Computed values

Q: What does r²SCAN give for CuRh2Ge(100) (Fm-3m) (half a plane of Rh termination above CuGe)?
A: The work function Φ is 4.10 eV.

Task: estimate the r2SCAN+rVV10 with HSE06 band edges result for O vacancy in AgVO3·H2O (Pnma) (site 4c at 0.45 0.25 0.84, in the growth that favours it most).
Answer: defect formation energy E^f for a mid-gap Fermi level 2.02 eV

Q: What does r2SCAN with HSE06 band edges give for interstitial O in Bi6SeO12 (R-3) (remark: further charges may be stable)?
A: The number of unpaired electrons (q = +2) is 0.00, the number of unpaired electrons (q = 0) is 0.00, the number of unpaired electrons (q = -1) is 1 and the number of unpaired electrons (q = -2) is 0.00.

Task: estimate the HSE06 result for IrZnF6(10-11) (R-3) (half a plane of Zn termination above F, from the bulk band edges).
Answer: E_vac − E_VBM 8.82 eV

Q: What does r²SCAN give for C on Al's site next to Ge on Al's site in alpha-Al2O3 (R-3c) (remark: C_Al–Ge_Al(-2) has rearranged away from the named sites; the host may rearrange around C_Al–Ge_Al(-2); C_Al–Ge_Al(-3) has rearranged away from the named sites; the host may rearrange around C_Al–Ge_Al(-3))?
A: The (2-/3-) charge transition level above the VBM is 5.28 eV.

Q: What does r2SCAN with HSE06 band edges give for C on O's site in V2O5 (Cc) (site 4a at 0.39 0.24 0.61) (remark: further charges may be stable)?
A: The ZPL for capture of a valence-band hole (initial charge state +3) is 2.19 eV, the relaxation energy E_rel (hole capture, initial charge +3) is 0.91 eV, the mean phonon energy ħω for hole capture at q = +3 is 102 meV, the S (Huang–Rhys, lower bound) for h⁺ capture at q = +3 is 8.9, the classical NMP hole-capture barrier (initial charge state +3) is 0.45 eV and the luminescence band maximum for radiative capture of a hole by the defect with charge +3 is 1.28 eV.

Q: What does r²SCAN give for NbHf2Sb(100) (P4/mmm) (2 Hf termination above NbSb)?
A: The work function Φ is 3.70 eV.

Task: estimate the r2SCAN+rVV10 result for Ba5Se4S(001) (Immm) (half a plane of BaSe termination above BaSe and BaS, from the bulk band edges).
Answer: EA 2.31 eV

Task: estimate the r²SCAN result for β-MoB(111) (B termination above Mo).
Answer: outward displacement of the outermost B atoms relative to the slab centre -0.06 Å

Q: What does HSE06 give for monoclinic HfO2(11-1) (P21/c) (O termination above O and O, from the bulk band edges)?
A: The E_vac − E_VBM is 7.92 eV.

Task: estimate the r2SCAN with HSE06 band edges result for Si on Al's site in Al11O15N (P1) (site 1a at 0.52 0.24 0.86, in the growth that favours it most).
Answer: E_f(q = +1, E_F = E_VBM) -2.71 eV and E_f(q = -1, E_F = E_VBM) 7.84 eV

Task: estimate the r²SCAN result for a pair of Cu_Hf and Hf_Cu antisite defects in HfCu2Te3 (C2/m) (charge: 0).
Answer: antisite pair formation energy (nearby sites) 1.92 eV